DFT results

When tetragonal Cu2NiAl3 intermetallic [No. 123] is calculated with r2SCAN, the volume is 12.4 Å³ per atom.

When cubic BaSnF6 (barium tin fluoride) [No. 225] ((111) biaxial strain, ε = +0.8%) is calculated with MS0, the theoretical band gap is 6.60 eV.